DFT results

The initial uptake of tricarbonyl(trimethylenemethane)ruthenium after the inhibitor acetic acid (100 Pa; a full layer wherever it stays) on clean ruthenium (0001) versus OH-terminated amorphous Al2O3 (7.2 OH/nm²) (precursor at 10 Pa) was studied in transition-state theory on r2SCAN+rVV10 (no better than guessing on published processes) (remark: this method missed its lab check on sticking probabilities; first steps on ideal surfaces, not a film's selectivity; one patch of a glass that a learned potential made; the slab has a lower form; this approach missed its lab check on selectivity; uptake on Al2O3 is rough; uptake on Ru(0001) is rough), where its lg of the substrate-to-substrate uptake rate ratio, Ru(0001) divided by Al2O3, T = 150 °C equals -8.6, its lg of the substrate-to-substrate uptake rate ratio, Ru(0001) divided by Al2O3, T = 250 °C equals -6.9 and its lg of the substrate-to-substrate uptake rate ratio, Ru(0001) divided by Al2O3, T = 350 °C equals -5.7.